Simulation summary

Within ωB97M-V//r2SCAN+rVV10, OH on OCH$_{3}$-functionalized α-cristobalite SiO$_{2}$(101) (4.9 OCH$_{3}$ per nm²) (coverage 0.61 per nm², reacted: OH2 (with H from the surface, unbound)) (remark: not checked against measurements; other products may be lower) is found to have a reactive adsorption energy from the gas (negative if exothermic) of -1.23 eV.

EtSH adsorbed on GaN(0001), with three Cl for every four top Ga atoms (coverage 0.95 × 10¹⁴ cm⁻², molecular state) was studied in ωB97M-V//r2SCAN+rVV10 (remark: not checked against measurements; the slab has an unscreened polarization field), where its adsorption energy (negative if bound) equals -0.32 eV.

The band of the rock of CH3 bonded to N (mixed with the Ta-N stretch of N bonded to two C, Ru and Ta; the 4th highest in wavenumber of 4 such; one mode per cell) at the reacting site after the step Ta(NMe2)5 → Ta(NMe2)4* + NMe2* on clean Ru(0001) (in-plane cell area of 1.0 nm²) was studied in GGA-PBEsol (remark: such values missed their lab check in r2SCAN+rVV10; another conformer than in r2SCAN+rVV10; the product may have lower forms), where its harmonic wavenumber equals 537 cm-1.

Within r²SCAN, Te-substituted AlN (P63mc, N-site dopant fraction 6.25%, dopant concentration 3.0×10²¹ cm⁻³) (non-SOC calculation, ordered array of neutral impurities, host at its undoped r2SCAN lattice constants) (remark: not checked against measurements; the structure may be peculiar to so small a cell) is found to have a shift on doping of the lowest level into which the valence band edge splits (majority spin) of -0.909 eV, a spectral weight of the lowest level into which the valence band edge splits (majority spin) of 33 %, a shift on doping of the second-lowest level into which the valence band edge splits (majority spin) of 0.447 eV and a spectral weight of the second-lowest level into which the valence band edge splits (majority spin) of 58 %.

Within rev-vdW-DF2//r2SCAN+rVV10, the reaction O-H* + Ni(acac)2 → O-Ni(acac)* + Hacac (first ligand exchange) on hydroxylated alpha-Al$_{2}$O$_{3}$ (0001) surface with 15.3 bridging OH groups per square nanometre (A = 1.37 nm² per surface cell) (remark: r2SCAN+rVV10 missed its lab check on barriers; a spin crossing wasn't calculated; a structure isn't fully relaxed) is found to have an activation barrier (from the adsorbed state) of 1.71 eV and an overall barrier (largest rise from any state to a later one, desorption included) of 2.33 eV.

Within HSE, a pair made of a nitrogen-site vacancy and a carbon-on-boron substitution in hexagonal BN (at the measured lattice, charge +1, Cs symmetry, atom: the defect's C, with 2 N as neighbours) is found to have a single-atom (Einstein) wavenumber (stiffest axis, with all other atoms held) of 1237 cm-1.

Ir(C2H4)2Cp adsorbed on Ir(111) precovered with 1.2 (Cp) per nm² (1.61 nm² cell) was studied in rev-vdW-DF2, where its net Bader charge on the adsorbate equals 0.01 e, its work function change on adsorption equals -0.22 eV and its highest harmonic wavenumber of the adsorbate equals 3156 cm-1.

Within r²SCAN, an O atom (bonded to 1 Ga and 3 Zn at 1.85 to 2.40 Å) in amorphous gallium-zinc oxide (1:5 Ga:Zn) (pristine structure from quench run 5) (remark: such values missed their lab check; a learned potential made the glass) is found to have a quadrupole coupling C_Q of ¹⁷O of 3.58 MHz and a field-gradient asymmetry η of 0.68.

Within LAK on r2SCAN geometries, an O atom (bonded to 2 In and 1 Ga; to 2 In and 2 Ga without the defect; 3.00 Å from the defect) at two interstitial H from a split H2 (charge 0; as one H on metal and a hydroxyl; the metals nearest to either H are In at 1.8 Å, Ga at 2.6 Å, In at 2.7 Å, In at 2.7 Å and In at 2.8 Å) in amorphous indium-gallium oxide (2:1 In:Ga) (remark: such values missed their lab check; a learned potential made the glass; the sign means little, as η is near 1) is found to have a quadrupole coupling C_Q of ¹⁷O of 3.69 MHz.

cubic SrTiO3 (Pm-3m) with H on 2.08% of the O sites (1.0×10²¹ cm⁻³) (periodic array of neutral dopants, at the undoped r2SCAN lattice, no spin-orbit coupling) was studied in LAK on r2SCAN geometries (remark: the same calculation in HSE06 missed its lab check), where its Fermi level above the valence band edge equals 2.788 eV, its optical effective mass of the electrons equals 0.809 m_e and its unscreened plasma energy equals 1.34 eV.

Within rev-vdW-DF2, Mo(acac)3 on Mo(110) with 9.1 preadsorbed O atoms per nm² (1.75 nm² cell, acac: acetylacetonate) is found to have a shortest bond from adsorbate Mo to surface Mo of 2.63 Å, a shortest bond from adsorbate O to surface Mo of 2.11 Å, a shortest bond from adsorbate C to surface Mo of 2.38 Å, a longest C-C bond length within the adsorbate of 1.52 Å, a longest Mo-O bond length within the adsorbate of 2.13 Å and a longest C-O bond length within the adsorbate of 1.41 Å.

Within r²SCAN, Sn diffusion in bulk Rh (remark: this method missed its lab check) is found to have an activation energy including any defect formation of 3.42 eV.

Within r²SCAN, a pair made of a carbon interstitial and a substitutional aluminum dopant in c-Si (M$_{tot}$ = 0 μ_B at q = +1, M$_{tot}$ = 1 μ_B at q = 0, metastable state at q = 0) (remark: it has rearranged away from the named sites; the same atoms are lower as another defect; this method missed its lab check) is found to have a transition level above valence band (+1/0) of 0.28 eV and a transition level below conduction band (+1/0) of 0.50 eV.

the reaction Ni(acac)2(g) + CH3CH2OH(g) → Ni(s) + 2 Hacac(g) + CH2CHOH(g) (Hacac: acetylacetone (enol), acac: acetylacetonate) was studied in rev-vdW-DF2 (remark: this method missed its lab check, putting depositions too far uphill), where its electronic reaction energy equals 0.73 eV, its reaction free energy with each gas at 1 bar (200 °C) equals -0.28 eV, its reaction free energy with each gas at 1 bar (300 °C) equals -0.47 eV and its reaction free energy with each gas at 1 bar (400 °C) equals -0.65 eV.

Within HSE06 on r2SCAN geometries, an O atom (bonded to 2 In, 1 Ga and 1 Zn at 1.86 to 2.20 Å) in amorphous In-Ga-Zn-O (In:Ga:Zn = 2:1:2) (pristine structure from quench run 5) (remark: such values missed their lab check; a learned potential made the glass) is found to have a quadrupole coupling C_Q of ¹⁷O of 1.64 MHz.

A B atom (bonded to 3 Cl, and to As of the surface) of intact adsorbed BCl3 on clean GaAs(110) (adsorbed at an areal density of 0.74/nm²) was studied in HSE06 ΔSCF on r2SCAN+rVV10 geometries (remark: not checked against measurements), where its core-level B 1s binding-energy shift (relative to B bonded to 3 Cl in gaseous BCl3) equals -3.05 eV.

the reaction 8/3 CoAl(s) + Co(tmeda)Cl2(g) → 2 AlN(s) + 11/3 Co(s) + 2 C(s) + 1/3 [AlCl3]2(g) + 4 CH4(g) (tmeda: tetramethylethylenediamine) was studied in optB88-vdW//rev-vdW-DF2 (remark: this method missed its lab check, putting depositions too far uphill), where its electronic reaction energy equals -7.35 eV, its reaction free energy with each gas at 1 bar (200 °C) equals -9.86 eV, its reaction free energy with each gas at 1 bar (300 °C) equals -10.29 eV and its reaction free energy with each gas at 1 bar (400 °C) equals -10.71 eV.

A C atom (bonded to 2 O and C, and to W of the surface) of intact adsorbed CF3COOH on clean W(110) (adsorbed at an areal density of 0.88/nm²) was studied in PBEsol ΔSCF on r2SCAN+rVV10 geometries (remark: its lab check passed, but had no case like this), where its core-level C 1s binding energy (from the Fermi level, calibrated to one measured line) equals 286.94 eV.

An In atom (bonded to 6 O; 3.60 Å from the defect) at interstitial H (charge -1; as a hydroxyl; nearest metals Zn at 2.3 Å, Zn at 2.4 Å, Zn at 2.7 Å, In at 2.7 Å and In at 3.0 Å) in amorphous indium-zinc oxide (2:1 In:Zn) was studied in r²SCAN (remark: such values missed their lab check, which had only other elements; a learned potential made the glass; it may ionize in a larger cell; metals trap two of the electrons, and in HSE06 such forms are almost never as stable as charge +1), where its quadrupole coupling C_Q of ¹¹⁵In equals 214 MHz and its field-gradient asymmetry η equals 0.68.

Interstitial Ga in wurtzite BeO (space group P63mc) (in the lowest form on its migration path) was studied in GGA-PBEsol (remark: a rival form or path lies close; not checked against measurements), where its relaxation volume (charge +1, Fermi level at the valence band top) equals 20.4 Å³ and its relaxation volume (charge +1, Fermi level at the conduction band bottom) equals 28.1 Å³.

layered hexagonal (held flat) GaN with Lu on 33.3% of the cation sites (clamped to the wurtzite phase's (0001) plane at +2% biaxial strain, one quasi-random Ga32Lu16N48 cell) was studied in r²SCAN (remark: not checked against measurements), where its energy relative to the wurtzite film equals 256.0 meV per formula unit.

Within r²SCAN, a pair made of a titanium-on-magnesium substitution and a fluorine-on-oxygen substitution in rock-salt MgO (lowest-energy structure taken separately for each charge) (remark: not checked against measurements) is found to have a relaxation volume (charge +1, Fermi level at the valence band top) of 5.5 Å³ and a relaxation volume (charge +1, Fermi level at the conduction band bottom) of 15.3 Å³.

An N atom (bonded to 2 C) of gaseous pyridine (molecule in vacuo) was studied in CCSD(T) with a fixed core hole on r2SCAN+rVV10 geometries, where its core-level N 1s binding-energy shift (relative to N bonded to 3 H in gaseous NH3) equals -0.78 eV.

Within r2SCAN-D4/SMD//B3LYP-D4, the aqueous SiH(GeH$_{3}$)(OH)-GeH$_{3}$ + NH$_{2}$O⁻ reaction (Si–Ge cleavage, SiGe cluster model) (3 extra explicit H2O, [etchant] = 1 M, associative pathway) (remark: this method missed its lab check) is found to have a Gibbs energy of the reactant complex relative to the separated reactants (25 °C) of -26.3 kJ/mol, a Gibbs energy of the first transition state relative to the separated reactants (Si-O forms and H transfer, 25 °C) of 10.5 kJ/mol, a Gibbs energy of the first intermediate relative to the separated reactants (adduct, 25 °C) of -12.8 kJ/mol, a Gibbs energy of the second transition state relative to the separated reactants (Si-Ge breaks, 25 °C) of -1.9 kJ/mol, a Gibbs energy of the second intermediate relative to the separated reactants (with the bond broken and a new group on the center, 25 °C) of -22.3 kJ/mol and a Gibbs energy of the third transition state relative to the separated reactants (H transfer, 25 °C) of -20.9 kJ/mol.